r²SCAN run on AlCl3, sheet, +2% biaxial strain in its plane finished: E_vac − E_CBM = 2.04 eV
r²SCAN run on CuF2, sheet, +2.4% biaxial strain in its plane finished: E_vac − E_CBM = 6.43 eV
GGA-PBEsol run on InSbSTe2, sheet (remark: doubtful) finished: E_vac − E_CBM = 4.37 eV
GGA-PBEsol run on HfSSe, nanosheet, isotropic in-plane strain of +1% (remark: doubtful) finished: E_vac − E_CBM = 4.98 eV
WC run on Pb2SSe, sheet (remark: doubtful) finished: E_vac − E_CBM = 3.12 eV
GGA-PBE run on Cr2I2ClBr3, nanosheet (remark: doubtful) finished: E_vac − E_CBM = 4.89 eV
GGA-PBE run on Pb2Sn2I7Br, sheet, +4% biaxial strain in its plane (remark: doubtful) finished: E_vac − E_CBM = 4.32 eV
GGA-PBE run on ScSbSeTe2, nanosheet, isotropic in-plane strain of +2.4% (remark: doubtful) finished: E_vac − E_CBM = 5.18 eV
GGA-PBE run on copper monoiodide, nanosheet, uniaxially strained in-plane by +1.5%, normal to a shortest lattice vector finished: E_vac − E_CBM = 2.72 eV
WC run on B2PN, nanosheet, isotropic in-plane strain of +3% finished: E_vac − E_CBM = 3.38 eV
LDA run on Ge2PBr, nanosheet finished: E_vac − E_CBM = 4.56 eV
GGA-PBE run on Zn2NBr, nanosheet, isotropic in-plane strain of -1% (remark: doubtful) finished: E_vac − E_CBM = 3.55 eV
HSEsol run on SnTiHf2S8, nanosheet, in-plane uniaxial ε = +1.5%, ⊥ shortest lattice translation, other dimensions kept constant finished: E_vac − E_CBM = 5.56 eV
GGA-PBEsol run on SnGeBi4Se8, nanosheet finished: E_vac − E_CBM = 5.02 eV
PW91 run on Zr3GeSSe7, nanosheet (remark: doubtful) finished: E_vac − E_CBM = 5.79 eV
rev-vdW-DF2 run on Bi2SnSe4, nanosheet (remark: doubtful) finished: E_vac − E_CBM = 5.13 eV